First-principles data

## beta-Si3N4, nitrogen self-interstitial, defect charge -1, N site with CN = 3, host d(N–Si) = 1.73–1.74 Å
r²SCAN results
remark: such values missed their lab check
initial-state N 1s binding-energy shift from the perfect crystal (one atom 0.0 Å from the defect's centre): -0.63 eV
initial-state N 1s binding-energy shift from the perfect crystal (one atom 1.5 Å from the defect's centre): -0.48 eV
initial-state N 1s binding-energy shift from the perfect crystal (one atom 2.3 Å from the defect's centre): -1.06 eV
initial-state N 1s binding-energy shift from the perfect crystal (one atom 2.5 Å from the defect's centre): -0.83 eV
initial-state N 1s binding-energy shift from the perfect crystal (one atom 2.7 Å from the defect's centre, the lower in value of 2 sorts there): -0.76 eV
initial-state N 1s binding-energy shift from the perfect crystal (mean over 2 atoms 2.7 Å from the defect's centre, the higher in value of 2 sorts there): -0.55 eV